formula; symmetry; functional; remark; energy relative to the P4/nmm order [meV/atom]
PtSiGe; P4_2/mmc, No. 131; RPA@r2SCAN; -; 35.55
AlGaSnBi2; I-4m2, No. 119; AM05; doubtful; -7.696
CoAlGe; P4_2/mmc, No. 131; MACE-MPA-0 (machine-learned potential); -; -33.06
ordered InAs0.5P0.5; Imm2, No. 44; DFT-LDA; doubtful: it includes the strain energy of another functional's geometry; 1.479